Calculated properties

At the CCSD(T)//PBE0-D3(BJ) level, the gas-phase reaction TaI → Ta + I (remark: spin-orbit coupling is treated only roughly; a ground state's spin is unsure) shows a bond dissociation enthalpy at 298 K of 251.4 kJ/mol.
At the r2SCAN-D4//PBE0-D3(BJ) level, the gas-phase reaction Se(OEt)2 → Se(OEt) + OEt (remark: not checked against measurements) shows a bond dissociation enthalpy at 298 K of 221.2 kJ/mol.
According to PBE0-D3(BJ), the gas-phase reaction AlCl3(NCMe) → AlCl3 + MeCN (NCMe: acetonitrile) (remark: this method missed its lab check) has a bond dissociation enthalpy at 298 K of 121.1 kJ/mol and a reaction entropy at 298 K and 1 bar of 140 J/(mol K).
At the PBE0-D3(BJ) level, the gas-phase reaction Ti(MeCp)Me3 → Ti(MeCp)Me2 + Me shows a bond dissociation enthalpy at 298 K of 228.8 kJ/mol and a reaction entropy at 298 K and 1 bar of 176 J/(mol K).
According to ωB97M(2)//PBE0-D3(BJ), the gas-phase reaction Ir(dmae)3 → Ir(dmae)2 + dmae (dmae: 2-dimethylaminoethoxo) (remark: not checked against measurements; the functionals disagree widely) has a bond dissociation enthalpy at 298 K of 244.5 kJ/mol.
At the ωB97M-V//PBE0-D3(BJ) level, the gas-phase reaction BMe3(PH3) → BMe3 + PH3 (remark: this method missed its lab check) shows a bond dissociation enthalpy at 298 K of 3.9 kJ/mol, a Gibbs energy of reaction at 298 K and 1 bar of -46 kJ/mol, a Gibbs energy of reaction at 500 K and 1 bar of -77 kJ/mol and a Gibbs energy of reaction at 700 K and 1 bar of -107 kJ/mol.
At the r2SCAN-D4//PBE0-D3(BJ) level, the gas-phase reaction ZnEtCl → ZnEt + Cl shows a bond dissociation enthalpy at 298 K of 449.5 kJ/mol.
According to CCSD(T)//PBE0-D3(BJ), the gas-phase reaction WOCl4(OMe2) → WOCl4 + Me2O has a bond dissociation enthalpy at 298 K of 73.0 kJ/mol.
According to ωB97M(2)//PBE0-D3(BJ), the gas-phase reaction TiI2 → TiI + I has a bond dissociation enthalpy at 298 K of 357.6 kJ/mol.
At the ωB97M(2)//PBE0-D3(BJ) level, the gas-phase reaction Zn(OMe)2 → Zn(OMe) + OMe (remark: not checked against measurements) shows a bond dissociation enthalpy at 298 K of 346.4 kJ/mol.
At the ωB97M(2)//PBE0-D3(BJ) level, the gas-phase reaction CoCl2(OMe2) → CoCl2 + Me2O (remark: this method missed its lab check) shows a bond dissociation enthalpy at 298 K of 79.0 kJ/mol.
According to r2SCAN-D4//PBE0-D3(BJ), the gas-phase reaction MgFCl → MgCl + F (remark: not checked against measurements) has a bond dissociation enthalpy at 298 K of 567.2 kJ/mol.
According to ωB97M-V//PBE0-D3(BJ), the gas-phase reaction NHCl2 → NCl2 + H (remark: not checked against measurements) has a bond dissociation enthalpy at 298 K of 335.8 kJ/mol, a Gibbs energy of reaction at 298 K and 1 bar of 303 kJ/mol, a Gibbs energy of reaction at 500 K and 1 bar of 279 kJ/mol and a Gibbs energy of reaction at 700 K and 1 bar of 255 kJ/mol.
At the ωB97M(2)//PBE0-D3(BJ) level, the gas-phase reaction AlH2I → AlH2 + I (remark: not checked against measurements) shows a bond dissociation enthalpy at 298 K of 354.8 kJ/mol.
At the ωB97M(2)//PBE0-D3(BJ) level, the gas-phase reaction Zn(SiMe3)Cl → ZnCl + SiMe3 shows a bond dissociation enthalpy at 298 K of 306.6 kJ/mol.
At the CCSD(T)//PBE0-D3(BJ) level, the gas-phase reaction CF2Cl2 → CFCl2 + F shows a bond dissociation enthalpy at 298 K of 475.2 kJ/mol.
According to CCSD(T)//PBE0-D3(BJ), the gas-phase reaction YCl2(NEt2) → YCl2 + NEt2 (remark: not checked against measurements) has a bond dissociation enthalpy at 298 K of 378.1 kJ/mol.
According to r2SCAN-D4//PBE0-D3(BJ), the gas-phase reaction SnCl(OH)3 → SnCl(OH)2 + OH (remark: not checked against measurements) has a bond dissociation enthalpy at 298 K of 344.2 kJ/mol.
According to CCSD(T)//PBE0-D3(BJ), the gas-phase reaction MoO2Cl2(CO) → MoO2Cl2 + CO (remark: a ligand is only loosely held) has a bond dissociation enthalpy at 298 K of 5.2 kJ/mol.
At the ωB97M(2)//PBE0-D3(BJ) level, the gas-phase reaction GaH3(AsH3) → GaH3 + AsH3 (remark: this method missed its lab check) shows a bond dissociation enthalpy at 298 K of 38.4 kJ/mol.
According to ωB97M(2)//PBE0-D3(BJ), the gas-phase reaction Ga(tfac) → Ga + tfac (tfac: trifluoroacetylacetonato) (remark: not checked against measurements) has a bond dissociation enthalpy at 298 K of 431.0 kJ/mol.
According to r2SCAN-D4//PBE0-D3(BJ), the gas-phase reaction SiMe3F → SiMe3 + F has a bond dissociation enthalpy at 298 K of 651.3 kJ/mol.
At the ωB97M(2)//PBE0-D3(BJ) level, the gas-phase reaction B(CF3)Cl2 → B(CF3)Cl + Cl (remark: not checked against measurements) shows a bond dissociation enthalpy at 298 K of 512.8 kJ/mol.
At the r2SCAN-D4//PBE0-D3(BJ) level, the gas-phase reaction RhCp(vtms)(CO) → RhCp(CO) + SiMe3(vinyl) (vtms: vinyltrimethylsilane) (remark: not checked against measurements; the program warned about an electronic state; a ground state's spin is unsure) shows a bond dissociation enthalpy at 298 K of 213.9 kJ/mol.
According to r2SCAN-D4//PBE0-D3(BJ), the gas-phase reaction Cu(OiPr) → Cu + OiPr (remark: not checked against measurements) has a bond dissociation enthalpy at 298 K of 260.4 kJ/mol.
At the r2SCAN-D4//PBE0-D3(BJ) level, the gas-phase reaction AlH2(SMe) → AlH2 + SMe (remark: not checked against measurements) shows a bond dissociation enthalpy at 298 K of 365.2 kJ/mol.
According to r2SCAN-D4//PBE0-D3(BJ), the gas-phase reaction GaF3(OMe2) → GaF3 + Me2O (remark: this method missed its lab check) has a bond dissociation enthalpy at 298 K of 125.9 kJ/mol.
At the CCSD(T)//PBE0-D3(BJ) level, the gas-phase reaction AlCl2(dmp) → AlCl2 + dmp (dmp: 3-dimethylaminopropyl) (remark: not checked against measurements) shows a bond dissociation enthalpy at 298 K of 470.8 kJ/mol.
At the CCSD(T)//PBE0-D3(BJ) level, the gas-phase reaction MoF5 → MoF4 + F shows a bond dissociation enthalpy at 298 K of 384.4 kJ/mol.
According to ωB97M(2)//PBE0-D3(BJ), the gas-phase reaction V(OMe)4 → V(OMe)3 + OMe (remark: not checked against measurements) has a bond dissociation enthalpy at 298 K of 358.1 kJ/mol.
According to PBE0-D3(BJ), the gas-phase reaction InPhCl2 → InCl2 + Ph (remark: not checked against measurements) has a bond dissociation enthalpy at 298 K of 288.9 kJ/mol and a reaction entropy at 298 K and 1 bar of 182 J/(mol K).
According to PBE0-D3(BJ), the gas-phase reaction WCl3(NH2)3 → WCl3(NH2)2 + NH2 (remark: not checked against measurements) has a bond dissociation enthalpy at 298 K of 207.3 kJ/mol and a reaction entropy at 298 K and 1 bar of 175 J/(mol K).